GeS (P-421m)
functional: DFT-r2SCAN
magnetic moment per atom: 0.00 μB per atom

orthorhombic Ga2Li2GeS6 (Fdd2)
functional: DFT-HSE06
magnetic moment per atom: 0.00 μB per atom

tetragonal MnMo7Ge8Si8 (I4mm)
functional: DFT-r2SCAN
magnetic moment per atom: 0.04 μB per atom

rhombohedral Be3Cs11Ge4F13 (R3)
functional: DFT-r2SCAN
magnetic moment per atom: 0.00 μB per atom